Computed values

Within r²SCAN, rhombohedral KLuSe2O8 in #148 is found to have an E_form of -1.67 eV per atom.
orthorhombic PtIrSr6 in #38 was studied in r2SCAN+rVV10, where its C11 equals 41.1 GPa, its C12 equals 19.3 GPa, its C13 equals 11.4 GPa, its C22 equals 55.2 GPa, its C23 equals 16.8 GPa and its C33 equals 29.4 GPa.